Calculated properties

compound & space group & functional & remark & highest optical phonon frequency at Γ [cm⁻¹] \\
\hline
Al3LuN4 & P3m1 & DFT (PBEsol) & without LO-TO splitting & 801 \\